{"formula": "M'-yttrium tantalate", "xc": "DFT (r2SCAN)", "depth of the self-trapped electron's level [eV]": 1.39, "electron self-trapping energy [eV]": 0.49, "depth of the level of an electron self-trapped on Ta [eV]": 1.39}
{"formula": "cubic ordered GaAs0.25P0.75(100) surface", "sg": "P-43m", "xc": "DFT (r2SCAN)", "surface energy [J/m²]": 1.15}